one-shot HSE06 on r2SCAN+rVV10 orbitals and geometries run on a free-standing (101) film of 2 cation layers cut from tetragonal (P42/nmc) ZrO2, indexed on a 3.6 × 3.6 × 5.2 Å cell, in-plane lattice relaxed, with areas as cut, bare (remark: not checked against measurements; the film left that phase as it relaxed, and what it became depends on the search) finished: excess energy per surface area (mean of both faces, relative to the crystal) = 0.745 J/m², energy relative to the bulk monoclinic (P21/c) phase = 625.0 meV per cation
PBEsol in Quantum ESPRESSO on r2SCAN+rVV10 geometries run on slab model of the orthorhombic Pbcn HfO2 (111) surface (free-standing, 5 cation layers), clean surfaces, biaxial strain ε = -3%, indices of the 4.9 × 5.7 × 5.2 Å bulk cell (remark: not checked against measurements; the film left that phase as it relaxed, and what it became depends on the search) finished: excess energy per surface area (mean of both faces, relative to the equally strained crystal) = 1.114 J/m²
HSE06 on r2SCAN+rVV10 geometries run on freestanding (100)-oriented tetragonal Hf0.5Zr0.5O2 (P42/nmc) thin film with a thickness of 8 cation layers, uncapped, strained -3% along both in-plane axes, Hf and Zr each occupying every other cation plane, face indexed on a 3.6 × 3.6 × 5.2 Å lattice (remark: not checked against measurements; the film left that phase as it relaxed, and what it became depends on the search) finished: excess energy per surface area (mean of both faces, relative to the equally strained crystal) = 1.229 J/m², energy relative to the bulk monoclinic (P21/c) phase without strain = 480.1 meV per cation, magnitude of the difference between its faces' vacuum levels = 0.19 eV